First-principles data

Calculations on Hf$_2$Fe$_2$Ir$_2$TlGa (P$\bar{4}$m2, no. 115) with GGA-PBEsol yield a reflectance at 589 nm of 55.76 %, a refractive index at 589 nm of 4.152, an extinction coefficient at 589 nm of 3.316, a refractive index at 193 nm of 1.831 and an extinction coefficient at 193 nm of 2.375.
Calculations on BaAs2Cl8 (C2/m) with HSE06+D3 yield a theoretical band gap of 4.0 eV.
Calculations on Sr2PI (R-3m) with r²SCAN (remark: doubtful) yield a hole mass (harmonic mean over directions) of 0.854 m_e.
With PBEsol+D3(BJ), we obtain for InBi (P4/nmm) (+4.5% biaxial strain in the (100) plane, other dimensions held) a density of states within about 0.2 eV of the Fermi level of 0.308 states/eV per atom.